Formula  Space group  Case  Functional  Remark  Result
bare Ta(110) slab  -  Cl atom (bonded to 3 Ta of the surface; one of 4 alike) of reacted MoCl5 (split into Mo (on Ta) and 5 × Cl (on Ta)), at a coverage of 0.81/nm²  PBEsol ΔSCF on r²SCAN+rVV10 geometries  its lab check passed, but had no case like this; other products may be lower  core-level Cl 2p3/2 binding energy (from the Fermi level, calibrated to one measured line) 199.63 eV
antiparallel bilayer of GaSe-type AlSe on SnS2 in AbC CbbC stacking  -  anion positions in capital letters, lowest plane first, strained to remove the lattice mismatch  rev-vdW-DF2  not checked against measurements; sensitive to the choice of valence shells  energy relative to AbC AccA stacking 74.63 meV per unit cell; interlayer spacing between the facing atomic planes 3.748 Å
Ti2AlC  P63/mmc  Be migration by the interstitial mechanism  optB86b-vdW on r²SCAN geometries  not checked against measurements  migration barrier (within the (001) plane) 0.76 eV; upper bound on the migration barrier (in all three dimensions) 3.94 eV; solution energy at the highest saddle (against bulk Be) 1.09 eV
Ga vacancy with added 3 H near the interface of amorphous Al2O3 on β-Ga2O3(-201)  -  β-Ga<sub>2</sub>O<sub>3</sub>, d = 2.3 Å from interface 1  r2SCAN meta-GGA  one site in one model; includes a wider rearrangement of the stack; not checked against measurements  binding energy (positive if bound) relative to 3 free H atoms (charge 0 before and after) 16.32 eV; binding energy (positive if bound) relative to 3 free H atoms (Fermi level at the VBM of β-Ga2O3) 14.83 eV
zinc-blende GaP  F-43m  Ta on Ga's site, charge 0, spin 1, about Td symmetry, nucleus: Ga with 4 P at 2.35 to 2.37 Å, 3.89 Å from the atom with the most spin, mean of 12 alike  DD-PBE0 on HSE06 geometries  the isotropic part lacks core polarization  isotropic ⁶⁹Ga hyperfine coupling a 90.6 MHz; axial ⁶⁹Ga hyperfine coupling b (A∥ = a + 2b) 2.81 MHz
wurtzite GaN  P6<sub>3</sub>mc  sulfur–vacancy complex (S<sub>N</sub>–V<sub>Ga</sub>), q = 0, S = 1, approximate C1 symmetry  r²SCAN on HSE06 geometries  -  net spin on all the Ga atoms -0.02 electrons; net spin on all the N atoms 1.97 electrons; net spin on all the S atoms 0.06 electrons
monoclinic HfO2  P21/c  Ti on Hf's site next to interstitial Li, charge -1, spin 1, about C1 symmetry, nucleus: Ti with 7 O at 2.09 to 2.38 Å and 1 Li at 2.31 Å, part of the defect and with the most spin  HSE06 hybrid DFT  not checked against measurements; the sign means little, as η is near 1  quadrupole coupling eQVzz/h of ⁴⁷Ti 23.2 MHz; field-gradient asymmetry η 0.99
encounter complex of TaI<sub>5</sub> and CH<sub>3</sub>CH(CH<sub>3</sub>)OH in the gas-phase protolysis yielding Ta(CH<sub>3</sub>CH(CH<sub>3</sub>)O)I4 and HI  -  S = 0  ωB97M-V//ωB97X-D3(BJ)  not checked against measurements  enthalpy at 298 K relative to the separated reactants -91.3 kJ/mol
H<sub>3</sub>PO<sub>4</sub>-induced Zr–O bond scission in Zr(OSiH<sub>3</sub>)<sub>2</sub>(OH)-OSiH<sub>3</sub> (a cluster representing zirconium silicate) in water  -  microsolvated by 3 additional H2O, etchant at 1 M, associative route (new group binds the metal first), not the lowest identified  PBE0-D3(BJ)/SMD//B3LYP-D4  this method missed its lab check; rough, as a constrained structure stands in for a saddle; the metal has fewer neighbors than in many solids, so may react far more easily than its film; the metal may hold too few waters; ωB97M-V's barriers on metals are below measured ones; forms with a further bridge, which can be much lower, were left out  Gibbs energy barrier at 25 °C (largest rise from the reactants or any minimum reached first) 59.3 kJ/mol
gaseous ZnMe(NC4H8)  -  name: methyl(pyrrolidino)zinc  G0W0@ωB97X-D3(BJ)//ωB97X-D3(BJ)  not checked against measurements  binding energy of occupied level 20 (counted from the highest, with levels of like energy grouped) 22.8 eV; binding energy of occupied level 21 (counted from the highest, with levels of like energy grouped) 23.4 eV; binding energy of occupied level 22 (counted from the highest, with levels of like energy grouped) 27.4 eV
zinc-blende BAs  -  arsenic–hydrogen complex (As<sub>B</sub>–H<sub>i</sub>), charge state -1, C_3v symmetry  r2SCAN meta-GGA  -  bond length H-As (at the defect, 64-site cell, one k-point) 1.585 Å; net spin moment 0 μB
InGaZnO4  P2/m  W on In's site next to a vacancy of In, Ga and Zn ordered in rows, charge -1, spin 1/2, on the In site with 6 O at a mean 2.19 Å and the In site with 6 O at a mean 2.19 Å, about C1 symmetry, nucleus: W with 6 O at 1.81 to 2.16 Å, part of the defect and with the most spin  HSE06 hybrid DFT  transition-metal guests' couplings missed their lab check; sensitive to the k-mesh; much of the isotropic part may be the PAW potential's error; the PAW potential made test molecules' isotropic parts too large; the orbital term is left out, and may be large; the isotropic part lacks core polarization; in a test radical the isotropic part was over 25% off the all-electron value  isotropic ¹⁸³W hyperfine coupling a -133 MHz
TiO<sub>2</sub>(101) (anatase, clean surface)  -  Cl atom (in Cl3Si; bonded to Si, and to Ti of the surface; one of 2 alike) of reacted SiCl4 (split into Cl3Si (on O and Ti) and Cl (on Ti)), at a coverage of 0.86/nm²  PBEsol ΔSCF on r²SCAN+rVV10 geometries  its lab check passed, but had no case like this; other products may be lower  core-level Cl 2p3/2 binding energy (from the vacuum level of the adsorbate-free surface, calibrated to one measured line) 205.53 eV
silicon substituting for aluminum near the interface of amorphous Al<sub>2</sub>O<sub>3</sub> on amorphous InGaZn<sub>4</sub>O<sub>7</sub>  -  layer: amorphous Al<sub>2</sub>O<sub>3</sub>, distance from interface 1: 2.0 Å, bonded atoms: 4 O  HISS  one site in one model; shallow levels aren't counted  stable charge across the gap of amorphous InGaZn4O7 1 e
bixbyite In2O3  Ia-3  Tc on In's site, charge +1, spin 3/2, on the In site with 6 O at a mean 2.18 Å, about S6 symmetry, nucleus: In with 6 O at 2.12 to 2.27 Å, 3.35 Å from the atom with the most spin, mean of 6 alike  HSE06 hybrid DFT  -  quadrupole coupling eQVzz/h of ¹¹⁵In 145 MHz; field-gradient asymmetry η 0.80; net spin on the atom (in its Voronoi cell) 0.009 electrons; net s spin on the atom (in its PAW sphere) 0.007 electrons; net p spin on the atom (in its PAW sphere) 0.004 electrons; net d spin on the atom (in its PAW sphere) 0.001 electrons
amorphous Ga-Zn mixed oxide with a molar Ga-to-Zn ratio of 5:1  -  O atom (bonded to 2 Ga and 1 Zn; 2.85 Å from the defect) at an O vacancy (charge 0; the missing O was bonded to 3 Ga; nearest metals Ga at 1.5 Å, Ga at 1.5 Å, Ga at 2.0 Å, Ga at 3.2 Å and Zn at 3.3 Å)  r2SCAN meta-GGA  not checked against measurements; a learned potential made the glass; with the core hole its sign may differ  initial-state O 1s binding-energy shift (relative to its element's mean in the defect-free film) -0.01 eV; initial-state O 1s binding-energy shift (relative to the same atom without the defect) -0.56 eV
gas-phase ligand exchange Ta((CH3)3CN)(N(CH3)2)3 + SiH(CH3)3 → TaH((CH3)3CN)(N(CH3)2)2 + Si(CH3)3(N(CH3)2)  -  -  ωB97M-V//ωB97X-D3(BJ)  -  Eckart tunneling factor at the highest transition state (100 °C) 1; Eckart tunneling factor at the highest transition state (200 °C) 1; Eckart tunneling factor at the highest transition state (300 °C) 1; Eckart tunneling factor at the highest transition state (400 °C) 1
β-Si<sub>3</sub>N<sub>4</sub>  -  carbon–titanium complex (C<sub>Si</sub>–Ti<sub>Si</sub>), charge -1, spin 1/2, about Cs symmetry, nucleus: Ti with 5 N at 1.93 to 2.42 Å, part of the defect and with the most spin  HSE06 hybrid DFT  not checked against measurements  quadrupole coupling eQVzz/h of ⁴⁷Ti -30.7 MHz; field-gradient asymmetry η 0.49
germanium (100) surface (2×1) whose dimers each carry one hydrogen atom and one OH group, with all the groups on the same side of the row  -  adsorbed product of the step O-H* + GaMe3 → O-GaMe2* + CH4, at a coverage of 0.78/nm²  r²SCAN on r²SCAN+rVV10 geometries  the product may have lower forms  shift of the vacuum level by the adsorbate (relative to the adsorbate-free surface) -0.03 eV
bare silicon (001) surface with a 2×1 reconstruction  -  band of the scissor of BH2 bonded to Si and Sn (one mode per cell) at the reacting site after the step BH3(g) → BH2* + H* (at the two atoms of one dimer (bare Si and bare Sn)), A<sub>cell</sub> = 2.4 nm²  DFT (PBEsol)  the product may have lower forms  harmonic wavenumber 1002 cm-1
decomposition of SiCl<sub>3</sub>* to SiCl<sub>2</sub>* + Cl* over silicon-terminated NiSi<sub>2</sub>(111) with preadsorbed oxygen (7.8 atoms/nm²)  -  lateral cell area: 1.15 nm²  harmonic transition-state theory on rev-vdW-DF2  this method missed its lab check on clean surfaces' barriers; the surface itself rearranges; the layer rearranges into a lower form than its reference; the layer has a lower arrangement that the search missed; counts from the reactant's rearranged layer; the search may have missed a lower arrangement of the layer; may include a further rebuilding of the surface; may be too fast, as any rise to the separated fragments isn't counted  log10 of the forward rate constant in s⁻¹ (200 °C) 9.9; log10 of the forward rate constant in s⁻¹ (300 °C) 10.3; log10 of the forward rate constant in s⁻¹ (400 °C) 10.7
reaction SiH<sub>2</sub>Cl<sub>2</sub>* → SiH<sub>2</sub>Cl* + Cl* on Si-terminated PtSi(011) (axes b < a < c) precovered with 5.1 F per nm²  -  lateral cell area: 1.58 nm²  optB88-vdW//rev-vdW-DF2  not checked against measurements; the surface itself rearranges; the layer rearranges into a higher form than its reference, and a lower one may exist  reaction energy (each species adsorbed separately) 0.79 eV
hydrogenated amorphous Si network (H<sub>12</sub>Si<sub>108</sub>) in which 10% of the atoms are H  -  reaction Si-H + H2S → Si-SH + H2 of one molecule with one Si-H bond, at the bond giving the lowest saddle point located  PBE0-D3(BJ) on r²SCAN+rVV10 geometries  barely checked against measurements; a learned potential made the glass; probably about 0.2 eV too low, to judge by coupled cluster on molecules; a higher saddle may lie on the way; the gap nearly closes, so one determinant may be unreliable; includes the molecule's move from another atom, where it may react more easily  activation barrier (from the molecule's lowest state beside the bond) 1.22 eV
isolated Au adatom on Rh(111) under 3% biaxial tensile strain  -  -  transition-state theory on RPBE with PBEsol's prefactor  not checked against measurements; only a scale, as the barrier is under 3 kT  rate per path of hopping in the easiest direction (250 °C) 9.2e+10 s⁻¹; rate per path of hopping in the easiest direction (400 °C) 1.6e+11 s⁻¹